crystal	symmetry	case	method	heat of solution of Cr [eV]	heat of solution of Cr at saturation [eV]	change of volume by one atom of Cr [Å³]
hafnium indium nitride (Hf₃InN)	Cmcm	dilute Cr dopant	r2SCAN meta-GGA	0.53	0.53	-4.5
Co3C	Pnma	dilute Cr solute	r2SCAN meta-GGA	-0.29	-0.28	2.2